Computed values

Hf3Ni4Ge2Si2 (Immm); r2SCAN; density of states within about 0.4 eV of the Fermi level: 0.344 states/eV per atom; shear modulus (Hill average): 112.0 GPa; Young's modulus (Hill average): 278.1 GPa; Poisson's ratio (Hill average): 0.242; longitudinal speed of sound in a polycrystal: 5.650 km/s; transverse speed of sound in a polycrystal: 3.295 km/s